First-principles data

- bare β-Si3N4(0001), etch step *NH2 + *NH → *N + NH3(g) (NH3 forming from NH2 and a neighbouring NH; once the site has reacted with 3 HBr), 1.50 nm² cell: r2SCAN+rVV10 (remark: not checked against measurements; the surface is metastable, as it has a lower form) energy required to desorb the volatile reaction product 2.11 eV